1. La12W4O25Cl10 (P1, no. 1): r2SCAN+rVV10 magnetic moment 0.00 μB/atom
2. ordered Cs0.5Li0.5BC7 (Amm2, no. 38): r2SCAN magnetic moment 0.00 μB/atom
3. LuCuSe2 (P3m1, no. 156): r2SCAN magnetic moment 0.00 μB/atom
4. Ac6TaO12 (R-3, no. 148): r2SCAN magnetic moment 0.05 μB/atom
5. Mn2Ti3SnO12 (Cmmm, no. 65): r2SCAN+U magnetic moment 0.00 μB/atom
6. Fe2PtB (Cmcm, no. 63): r2SCAN magnetic moment 0.14 μB/atom
7. stannite-type CCdTS: r2SCAN+rVV10 magnetic moment 0.00 μB/atom
8. ThAgZn (P6_3/mmc, no. 194): r2SCAN magnetic moment 0.00 μB/atom
9. LiMg2Cu3 (P6_3/mmc, no. 194): r2SCAN magnetic moment 0.00 μB/atom
10. Ca5Ag2Sn4 (Pbam, no. 55): r2SCAN magnetic moment 0.00 μB/atom
11. ordered W4Cd0.5Zn0.5 (C2/m, no. 12): r2SCAN magnetic moment 0.00 μB/atom
12. Cs2Ba2TiNb2O10 (Amm2, no. 38): r2SCAN magnetic moment 0.00 μB/atom